PET-OMat-S (machine-learned potential) predicts that Cu₂Co₂PAs [P4mm] has an E_f of -0.03 eV/atom.
DFT (PBEsol) gives the tantalum vanadium carbide TaVC [P3̄m1] an E_f of -0.53 eV/atom.
DFT (PBEsol) gives the niobium tantalum molybdenum silicide NbTaMo₂Si₄ [Pmmm] an E_f of -0.22 eV/atom.
DFT (LDA) predicts that Ge2SbAlS5 [P3m1] has an E_f of -0.56 eV/atom.
PBE+D3 gives Zn5C2Te [P-62m] an E_f of 0.35 eV/atom.
DFT (LDA) predicts that the Ti-Nb-Ru compound TiNbRu₂ [P4/mmm] (remark: doubtful: it includes the strain energy of another functional's geometry) has an E_f of -0.48 eV/atom.
DFT (PBE) predicts that Al5NP3As [Cm] has an E_f of -0.61 eV/atom.
DFT (PBEsol) gives K5LiSe3 [P-62m] an E_f of -0.99 eV/atom.
PET-OMat-S (machine-learned potential) predicts that PtNi3Ge2Si2 [Pm] has an E_f of -0.42 eV/atom.
rev-vdW-DF2 predicts that W4Se3Te5 [P3m1] has an E_f of -0.21 eV/atom.
DFT (PBE) gives the Ta-W-Mo compound TaW₂Mo [P2/m] (remark: doubtful: it includes the strain energy of another functional's geometry) an E_f of -0.07 eV/atom.
DFT (r2SCAN) predicts that WMoP₃Sb [Cm] has an E_f of -0.24 eV/atom.